shorted parallel-plate capacitor made of (0001)-oriented WZ Al0.67Sc0.33N and (111)-oriented, titanium-terminated TiN electrodes, 8 cation planes thick, ordered alloy with zigzag chains of the rarer cation, rock-salt TiN strained to fit the film, abrupt single-domain model, polarized from bottom to top, with one added H atom in the top electrode, one per 55 Å², neutral cell, planes counted from the interface that the polarization points away from; r2SCAN+rVV10 (remark: not checked against measurements; the electrode is strained by up to 5.6%); electronic density of states D(E_F) in cation layer 1 0.059 per eV per cation; electronic density of states D(E_F) in cation layer 2 0.0069 per eV per cation; electronic density of states D(E_F) in cation layer 3 0.00075 per eV per cation; electronic density of states D(E_F) in cation layer 4 0.00010 per eV per cation; electronic density of states D(E_F) in cation layer 5 0.00017 per eV per cation; electronic density of states D(E_F) in cation layer 6 0.00081 per eV per cation
a free-standing (101) film of 6 cation layers cut from rutile (P42/mnm) GeO2, 2×1 cell, with 2 × (O added as a peroxide) on each face per 46 Å² cell; r2SCAN+rVV10 (remark: not checked against measurements); effective co-ordination number of cation layer 1, counting inwards from each face and averaging the two 4.5; effective co-ordination number of cation layer 2, counting inwards from each face and averaging the two 6.0; effective co-ordination number of cation layer 3, counting inwards from each face and averaging the two 6.0
amorphous indium gallium oxide with an atomic In:Ga ratio of 1:5, Ga atom (with a share of the trapped electrons; neighbours O at 1.94, 1.98, 2.04 and 2.10 Å; nearest metal Ga at 2.55 Å; 1.72 Å from the defect) at an O vacancy (charge 0; the missing O was bonded to 3 Ga; nearest metals Ga at 1.4 Å, Ga at 1.7 Å, Ga at 2.8 Å, Ga at 3.1 Å and Ga at 3.3 Å); HSE06 on r2SCAN geometries (remark: such values missed their lab check; a learned potential made the glass; includes a lasting rearrangement of the glass); C_Q(⁷¹Ga) 33.8 MHz; EFG asymmetry parameter η 0.00
the reaction Ru(dmbd)(CO)3* + O* → Ru(dmbd)(CO)2* + CO2* on Ru(10-15) precovered with 5.9 O per nm², 1.69 nm² cell, dmbd: 2,3-dimethylbutadiene; rev-vdW-DF2 (remark: the layer rearranges into a higher form than its reference, and a lower one may exist; the search may have missed a lower arrangement of the layer); d_TS(Ru-C), breaking bond 2.15 Å; carbon-oxygen distance in the activated complex (bond being formed) 1.73 Å; magnitude of the TS imaginary frequency with the slab atoms held fixed 389 1/cm; net Bader charge on the adsorbate in the activated complex -1.38 e; ZPE difference between transition state and initial state -0.01 eV
Ta(NtBu)(NEt2)3 adsorbed on hydroxylated β-Ga2O3(010), with 5.8 terminal OH and 5.8 bridging OH per nm², adsorbed as the whole molecule, 0.49 per square nanometre; HSE06-D3//r2SCAN+rVV10 (remark: not checked against measurements; at best metastable, as a reacted form is lower in r2SCAN+rVV10); E_ad (negative values indicate attraction to the surface) -1.30 eV
elementary step CpZrCl3* + AlH2* → CpZrCl2* + AlH2Cl* on ZrAl3(110) (D0_23, Al-terminated); harmonic transition-state theory on optB88-vdW//rev-vdW-DF2 (remark: the same calculation in rev-vdW-DF2 missed its lab check on barriers; the barrier may be too low, as DFT didn't follow the whole path); 200 °C forward rate constant per site at unit coverages, log10(k/s⁻¹) 9.5; 300 °C forward rate constant per site at unit coverages, log10(k/s⁻¹) 10.0; 400 °C forward rate constant per site at unit coverages, log10(k/s⁻¹) 10.3; base-10 logarithm of the per-site reverse rate constant in s⁻¹ at 300 °C and unit coverages 4.6
pristine (100) facet of MgO, one impact of a neutral 25 eV Ar atom, incident along the normal, on a line that passes 0.62 Å from O at the top and 1.48 Å from Mg at the top, slab at 0 K; r2SCAN molecular dynamics (remark: not checked against measurements; one trajectory, not a mean); number of substrate bonds left broken 0.00
a free-standing (112) film of 10 cation layers cut from tetragonal (P42/nmc) HfO2, indexed on a 3.6 × 3.6 × 5.2 Å cell, bare; LDA on r2SCAN+rVV10 geometries (remark: not checked against measurements; it may have no barrier to the lower form; only metastable); E_surf (mean of both faces) 1.9 J/m^2; ΔE vs. bulk monoclinic (P21/c) 545.4 meV per cation
reaction Rh(C2H4)2(acac)* → Rh(C2H4)2* + acac* on Rh(211) precovered with 11.2 H per nm², 1.78 nm² cell, acac: acetylacetonate; harmonic transition-state theory on RPBE//rev-vdW-DF2 (remark: may be too fast, as any rise to the separated fragments isn't counted); log10(reaction probability per collision from the gas) at 300 °C, site blocking by the layer ignored -15.4
reaction Mo((CH3)3CN)2Cl2* + H* → Mo((CH3)3CN)2Cl* + HCl* on Mo(110) precovered with 11.4 H per nm², lateral cell area: 1.75 nm²; harmonic transition-state theory on optB88-vdW//rev-vdW-DF2 (remark: the same calculation in rev-vdW-DF2 missed its lab check on clean surfaces' barriers; only an estimate, as no saddle converged; may be too fast, as any rise to the separated fragments isn't counted); 200 °C forward rate constant per site at unit coverages, log10(k/s⁻¹) -14.4; 300 °C forward rate constant per site at unit coverages, log10(k/s⁻¹) -9.3; 400 °C forward rate constant per site at unit coverages, log10(k/s⁻¹) -5.7
the reaction SiH3CH3* → CH3* + SiH3* on Si-terminated tetragonal MoSi2(112) precovered with 1.8 C6H6 per nm², 1.65 nm² cell; optB88-vdW//rev-vdW-DF2 (remark: not checked against measurements; an adsorbed state may be short-lived); reaction energy for separately adsorbed reactants and products -0.53 eV
Ni3Si (trinickel silicide) (Pm-3m), Mg solute, Δμ_i ≤ 0 and vacancy E_f ≥ 0 as the only bounds on the rich limits, no limits from other compounds; RPBE on r2SCAN geometries (remark: not checked against measurements); Q_int (equilibrium, Ni-rich, from the most stable site) 5.35 eV; Q_int (equilibrium, Si-rich, from the most stable site) 4.93 eV
Si(001)-2x1 with a chemisorbed H layer, loss peak (mostly the Si-H stretch of SiH2 bonded to two Si; the higher in wavenumber of 2 such) in the infrared difference spectrum (after less before, reacting groups only, field normal to the surface, 20 cm-1 line width) of the step H* + H* → H2(g) (with both atoms from the first of two neighbouring top atoms that aren't dimerised (SiH-H and SiH-H); each site atom also has an outer H), A_cell = 2.4 nm²; r2SCAN+rVV10 (remark: not checked against measurements; the product may have lower forms); loss of infrared intensity per cell, expressed as that of a single line of equal height 16 km/mol
reaction Ti(N(CH3)2)3(Cp)* → Ti(N(CH3)2)3* + (Cp)* on Si-terminated C54-TiSi2(111) precovered with 17.6 Ti per nm², lateral cell area: 1.82 nm²; r2SCAN+rVV10//rev-vdW-DF2 (remark: the same calculation in rev-vdW-DF2 missed its lab check on clean surfaces' barriers; the program warned about an electronic state; the top lies below the separated reactants or products); transition-state level on the energy profile, with the gas-phase reactant as zero -3.81 eV
F_O-substituted α-Ga2O3 (R-3c) at an F fraction of 1.04% on the O site, 6.5×10²⁰ cm⁻³, periodically repeated neutral dopants, lattice constants fixed at the undoped r2SCAN values, no SOC; TASK on r2SCAN geometries (remark: the same calculation in HSE06 missed its lab check); m*_opt ∥ c (undoped host, rigid bands, same n) 0.401 mₑ; optical effective mass perpendicular to the c axis (undoped host, rigid bands, same electron concentration) 0.382 mₑ
gas-phase protonolysis of (EtCp)Rh(CO)2 by HBr, giving RhBr(CO)2 and EtCpH, EtCpH: 1-ethylcyclopentadiene; ωB97M-V//ωB97X-D3(BJ) (remark: this method missed its lab check on transition metals' reaction enthalpies); reaction enthalpy ΔH_r (298 K) 82.1 kJ/mol; ΔG_r at 1 bar and 100 °C 65.1 kJ/mol; ΔG_r at 1 bar and 200 °C 60.5 kJ/mol; ΔG_r at 1 bar and 300 °C 56.1 kJ/mol; ΔG_r at 1 bar and 400 °C 51.8 kJ/mol